DFT results

Within PBEsol ΔSCF on r2SCAN+rVV10 geometries, a surface Zr atom (bonded to 6 O, and to N of the adsorbate; 1.7 Å below the adsorbate-free surface's top heavy atom) beside the adsorbed product of the step OH* + aniline → NHPh* + H2O on hydroxylated monoclinic ZrO2(-111), with 4.5 bridging OH per nm² (coverage 0.75 per nm²) (remark: its lab check passed, but had no case like this; the product may have lower forms; less sure for a transition metal in a compound) is found to have a XPS chemical shift of Zr 3d5/2 from the substrate component of -0.32 eV.

Fe2P-type Pd$_2$Ge (r2SCAN structure) was studied in LAK + Boltzmann transport with a constant mean free path (remark: the same calculation in r2SCAN missed its lab check; the mean Hall coefficient's sign depends on the scattering that is assumed), where its ordinary Hall coefficient R$_0$ at 295 K in a weak field parallel to a (negative for electron-like carriers) equals 4.80 ×10⁻¹⁰ m³/C, its low-field ordinary Hall coefficient R$_H$ at 295 K for B ∥ c equals -2.91 ×10⁻¹⁰ m³/C and its ordinary Hall coefficient R$_0$ in the weak-field limit at 295 K, averaged over directions (negative for electron-like carriers) equals 2.23 ×10⁻¹⁰ m³/C.

Within LAK on r2SCAN geometries, an O atom (bonded to 1 In and 2 Ga at 1.90 to 2.06 Å) in amorphous In-Ga-Zn oxide (In:Ga:Zn = 2:2:1) (defect-free, quenched sample 3) (remark: such values missed their lab check; a learned potential made the glass) is found to have a ¹⁷O quadrupole coupling constant (C_Q) of 5.21 MHz.

Within HSE06 ΔSCF on r2SCAN geometries, interstitial F next to interstitial H in InGaZnO4 [P2/m] (Ga and Zn ordered in rows, charge 0, atom: O with 1 H at 0.97 Å, 2 Ga at 1.84 to 2.06 Å and 1 F at 2.24 Å, 1.0 Å from the defect) (remark: such values missed their lab check) is found to have an O 1s BE shift referenced to the same crystallographic site in the pristine host of 1.30 eV and an O 1s core-level binding energy shift relative to the average over O sites in the perfect crystal of 1.58 eV.

An O atom (bonded to 1 In and 2 Ga; 3.04 Å from the defect) at an O vacancy holding one H (charge +1; as H on metal; the missing O was bonded to 2 In and 1 Ga; nearest metals In at 1.9 Å, In at 2.1 Å, Ga at 2.6 Å, Ga at 3.1 Å and Ga at 3.3 Å) in amorphous ternary oxide containing indium and gallium in a mole ratio of 2 to 1 was studied in DFT-r2SCAN (remark: not checked against measurements; a learned potential made the glass; without the cell's charged background, about 0.2 eV higher per unit of positive charge; with the core hole its sign may differ), where its O 1s binding energy shift in the initial-state approximation, relative to the O mean in the pristine film equals 0.06 eV and its initial-state O 1s core-level binding energy shift relative to the same atom in the defect-free structure equals -0.20 eV.

aqueous [NbO(NO3)(OH)2(H2O)2] (distorted octahedral, singlet, ligand bound by 1 O; ligand, in any protonation state: nitrate) was studied in B3LYP-D4/C-PCM with no outer waters, where its distance from the most positive H to its bonded O atom equals 0.972 Å, its zero point energy E$_{ZP}$ equals 246.3 kJ/mol and its CN(Nb) equals 6.

Within PBEsol ΔSCF on r2SCAN geometries, the Si-Al pair (Si$_\text{Ga}$–Al$_\text{Ga}$) in β-Ga$_2$O$_3$ [C2/m, no. 12] (charge +1, on the Ga site with 6 O at 1.94 to 2.07 Å and the Ga site with 4 O at 1.84 to 1.87 Å, atom: Al with 6 O at 1.87 to 2.00 Å, part of the defect) (remark: such values missed their lab check, which had only other elements) is found to have an Al 2p XPS chemical shift vs. Al on the Ga site (q = 0) of 0.38 eV.

V_O containing one H in amorphous In_5Ga_1Zn_3O_x (charge +1, with H bonded to Zn at 1.63 Å, Zn at 1.73 Å, and 2.48 Å from the nearest O) was studied in DFT-r2SCAN (remark: a learned potential made the glass; this method's wavenumbers just missed their lab check), where its top harmonic frequency among the H vibrations equals 1636 cm^-1 and its net charge on H by Bader partitioning equals -0.45 e.

*SiCl2CH3 → *SiClCH3 + *Cl on TaSi2(10-12) (Si-terminated) was studied in harmonic transition-state theory on optB88-vdW//rev-vdW-DF2 (remark: the same calculation in rev-vdW-DF2 missed its lab check on barriers), where its log10 k$_f$(200 °C) in s⁻¹ equals 9.8, its log10 k$_f$(300 °C) in s⁻¹ equals 10.3, its log10 k$_f$(400 °C) in s⁻¹ equals 10.6 and its log10 of the reverse rate constant in s⁻¹ at 300 °C, per site at unit coverages equals 8.3.

*AlCl3 + *NiCl2 → *AlCl4 + *NiCl on the mixed Al/Ni-terminated NiAl(110) surface was studied in r2SCAN+rVV10//rev-vdW-DF2 (remark: the same calculation in rev-vdW-DF2 missed its lab check; only an estimate, as no saddle converged; further bonds break past the saddle; the top lies below the separated reactants or products), where its E$_{act}$ vs. separately adsorbed reactants equals 0.22 eV.

A Ga atom (neighbours O at 1.85, 1.89 and 1.89 Å; nearest metal Ga at 2.96 Å; 1.71 Å from the defect) with the most spin in its sphere at an O vacancy (charge +1; the missing O was bonded to 1 In and 2 Ga; nearest metals Ga at 1.7 Å, In at 2.2 Å, Ga at 2.7 Å, In at 3.4 Å and Ga at 3.4 Å) in In-Ga-Zn oxide (amorphous, 1:4:1 metal atomic ratio) was studied in LAK on r2SCAN geometries (remark: not checked against measurements; a learned potential made the glass; the isotropic part lacks core polarization; this form is never the stable one in HSE06), where its isotropic hyperfine parameter for ⁶⁹Ga equals 2468 MHz, its smallest-magnitude principal component of the ⁶⁹Ga HFC tensor equals 2404 MHz, its intermediate-magnitude ⁶⁹Ga A-tensor principal component equals 2408 MHz and its principal ⁶⁹Ga hyperfine coupling constant of largest magnitude equals 2594 MHz.

the gas-phase reaction SiMe3(iPr) → SiHMe3 + propene was studied in transition-state theory on ωB97M(2)//PBE0-D3(BJ) (remark: not checked against measurements), where its base-10 logarithm of the high-pressure limiting rate constant (in s⁻¹) at 200 °C equals -29.1, its base-10 logarithm of the high-pressure limiting rate constant (in s⁻¹) at 300 °C equals -21.8 and its base-10 logarithm of the high-pressure limiting rate constant (in s⁻¹) at 400 °C equals -16.6.

Within harmonic transition-state theory on RPBE//rev-vdW-DF2, the reaction CN* → C* + N* on Ir(111) precovered with 7.8 CH per nm² (1.03 nm² cell) (remark: the barrier may be too high, as the path starts above the reactants' lowest state) is found to have a log10 k$_f$(200 °C) in s⁻¹ of -23.6, a log10 k$_f$(300 °C) in s⁻¹ of -17.4, a log10 k$_f$(400 °C) in s⁻¹ of -13.0 and a log10 of the reverse rate constant in s⁻¹ at 300 °C, per site at unit coverages of -3.4.

Sb substituting for Zn in wurtzite ZnO [P6$_3$mc, no. 186] (charge +2, spin 1/2, about C3v symmetry, nucleus: Zn with 4 O at 1.96 to 2.05 Å, 5.16 Å from the atom with the most spin) was studied in DD-PBE0 on HSE06 geometries (remark: this charge is never the stable one), where its quadrupole coupling constant of ⁶⁷Zn equals 12.7 MHz and its atomic spin population (Voronoi partitioning) equals 0.002 electrons.

Within DFT-r2SCAN, the Pt-N pair (Pt$_\text{Si}$–N$_\text{Si}$) in Si-I (charge +1, C3v symmetry, local vibrational mode: the only one, 2-fold degenerate) is found to have a KE(defect N)/KE(mode) of 0.74, a squared amplitude of the normalized mass-weighted eigenvector on a Si atom 1.90 Å from the defect N, largest of 3 such values of 0.07, a mode KE fraction on one Si at 1.90 Å from defect N (2nd highest of 3 values) of 0.07 and a kinetic energy fraction of the mode localised on the 3rd largest contributor of the 3 Si neighbours at 1.90 Å from the defect N of 0.07.

Within transition-state theory on r2SCAN+rVV10, the reaction imidazole → N2C3H3* + H* (by N-H scission, opening one of the surface's Si-O bonds) on methylated amorphous SiO$_2$ with 2.8 Si-CH$_3$/nm² and 1.4 OH/nm² (model of SiOCH) (1.45 nm² cell, gas at 10 Pa) (remark: this method missed its lab check on sticking probabilities; a lower path may exist; one patch of a glass that a learned potential made; the slab may have a lower form; with estimated vibrations) is found to have a log10 of the prefactor of the reaction from the adsorbed state in s⁻¹ at 250 °C of 12.9 and a log10 k$_{fwd}$ (k$_{fwd}$ in s⁻¹, adsorbed reactant) at 250 °C of -11.7.